Simulation summary

Compound & Symmetry & Case & Theory & Volume per atom [Å³ per atom] \\
\hline
tungsten germanide W$_7$Ge & Pm$\bar{3}$ & - & OFR2 & 15.7 \\
cadmium hafnium nitride CdHfN$_2$ & R$\bar{3}$m & under biaxial strain of -0.8% in the (0001) plane & HSE12 & 12.3 \\
TlGeSbBr6 & P312 & - & PET-OMat-S (machine-learned potential) & 38.1 \\
Sc$_3$Zr intermetallic & Pmm2 & - & SOGGA & 23.1 \\
magnesium zinc oxide MgZnO$_2$ & Cm & - & DFT (r2SCAN) & 11.8 \\
Mg$_2$ScZn$_6$ intermetallic & P6/mmm & - & vdW-DF & 17.4 \\
Mn$_2$PtNi$_9$ intermetallic & P$\bar{3}$m1 & - & DFT-PBEsol & 11.1 \\
HgInSbS & Cm & - & AM05 & 30.8 \\
LiNbO3-type ZnGeO$_3$ & R3c & uniaxial strain ∥ [11$\bar{2}$0]: +1% & DFT-PBEsol & 9.6 \\
niobium tantalum carbide Nb$_2$TaC$_3$ & Immm & - & PET-MAD-S 1.6 (machine-learned potential) & 11.3 \\
yttrium scandium indium nitride YScIn$_2$N$_4$ & P2/m & under biaxial strain of -1.2% in the (001) plane & DFT-PBEsol & 12.4 \\
strontium titanium fluoride SrTiF$_5$ & C2/c & at a pressure of 6 GPa & PET-OMat-S (machine-learned potential) & 13.7 \\